First-principles data

Within PET-OMat-S (machine-learned potential), tetragonal LaRu2AsP [I4mm, No. 107] is found to have an elastic constant C44 of 35.46 GPa, a Poisson's ratio (Hill average) of 0.288, a longitudinal speed of sound in a polycrystal of 4.557 km/s, a transverse speed of sound in a polycrystal of 2.485 km/s and an elastic Debye temperature of 312.1 K.